Computed values

1. BiCu2Sc2 in P4/mbm, (101) surface, 8.4 Å thick film: r²SCAN computed electronic band gap 0.0 eV
2. KHI2 in I4/mcm: PET-OMat-S (machine-learned potential) G_Hill 4.64 GPa, Hill Young's modulus EH 11.87 GPa, elastic stiffness c11 17.08 GPa, elastic stiffness c12 11.55 GPa, elastic stiffness c13 3.67 GPa, elastic stiffness c33 12.80 GPa
3. HfZr2TiTe8 in P2/m: r2SCAN+D3(BJ) V/N 30 Å³/atom
4. InCu2Mg in P63/mmc, (11-20) surface, 10.9 Å thick film: r2SCAN+D3(BJ)-ATM (remark: doubtful) average DOS within approximately ±0.2 eV of the Fermi level 0.392 states/eV per atom
5. ZnRh3La2Si4 in P-4m2, neutral zinc vacancy (VZn), 40-atom cell, chemical potentials of the pure elements: GGA-PBEsol formation energy E_f 1.4 eV
6. Ru3Zr2HfGe2Si in Amm2: HISS V/N 16 Å³/atom
7. BiRuSb in P21/c: SCAN+rVV10 (remark: doubtful: the gap is so narrow that the bands may be crossed or inverted) computed electronic band gap 0.0 eV
8. Ga2Au8Mg in P-1, neutral gold vacancy (VAu) (site 1 of 4), 33 atoms/cell: r²SCAN average outward relaxation of the first-neighbor shell around the defect -0.093 Å, maximum change in position of a host atom 0.175 Å